Simulation summary

crystal & symmetry & system & method & Debye temperature from elastic constants [K] \\
\hline
Ge$_{7}$Si$_{5}$ & Pm & - & PET-MAD-S 1.6 (machine-learned potential) & 393.9 \\
CsIrS2 & P63/mmc & - & HISS & 300.3 \\
intermetallic Sc$_{2}$Zr$_{3}$Co$_{2}$ & C2/m & - & PBEsol & 312.0 \\
lanthanum iron oxide La$_{2}$FeO$_{4}$ & Fmmm & - & CHGNet 0.3.0 (machine-learned potential) & 345.3 \\
PdSiTe & Pca2$_{1}$ & - & PBEsol & 325.9 \\
Pb2HgS2Cl2 & C2/m & - & r2SCAN+rVV10 & 144.6 \\
TiIr2 & Cmmm & - & HSE06 & 412.6 \\
intermetallic TaWIrPt$_{5}$ & Amm2 & on the lattice of TaWIrCo5 & r²SCAN & 452.4 \\